## kutnahorite (CaMnC2O6), silver on the calcium site (AgCa), 1 in 4
GGA-PBEsol results
substitution energy: 6.6 eV

## tetragonal B1 Mg1 Pt1 Rh2 (space group #123), gallium on the boron site (GaB), 1 in 8
vdW-DF3-opt2 results
remark: doubtful: it includes the strain energy of another functional's geometry
substitution energy: 1.5 eV

## trigonal Ca6 Ge1 Pd2 (space group #157), silver on the palladium site (AgPd), 1 in 6
HSE results
substitution energy: 1.0 eV

## alpha-Li2IrO3 (space group C2/m), Rh substituting for Ir, 1 in 6
HSE results
remark: doubtful: it includes the strain energy of another functional's geometry
substitution energy: -0.2 eV

## tetragonal Ag2 Ba1 F2 Sr1 Te2 (space group #99), calcium on the strontium site (CaSr), 1 in 4
optB88-vdW results
substitution energy: 0.4 eV

## tetragonal Sb1 Sn3 Y2 (space group #141), germanium on the tin site (GeSn) (12-fold site), 1 in 12
r²SCAN results
substitution energy: 0.0 eV

## tetragonal Al2 Mg1 O4 (space group #141), bromine on the oxygen site (BrO), 1 in 16
LAK results
remark: doubtful: it includes the strain energy of another functional's geometry
substitution energy: 9.9 eV

## tetragonal K1 Te2 Tl1 (space group #140), antimony on the tellurium site (SbTe), 1 in 16
optB86b-vdW results
remark: doubtful: it includes the strain energy of another functional's geometry
substitution energy: 1.3 eV